Si2H6(ads) → 2 SiH3(ads) on Rh(111) with 9.9 preadsorbed Si atoms per nm², 1.01 nm² cell; harmonic transition-state theory on RPBE//rev-vdW-DF2; log10 of the backward rate constant in s⁻¹ (300 °C, per site at unit coverages): -4.1; log10 of the reaction probability per collision from the gas (300 °C): -12.0
decomposition of adsorbed SiFN(CH3)2 to adsorbed N(CH3)2 and adsorbed SiF on Ni/Si-terminated NiSi(111); harmonic transition-state theory on r2SCAN+rVV10//rev-vdW-DF2 (remark: the same calculation in rev-vdW-DF2 missed its lab check on barriers); log10 of the backward rate constant in s⁻¹ (300 °C, per site at unit coverages): 3.6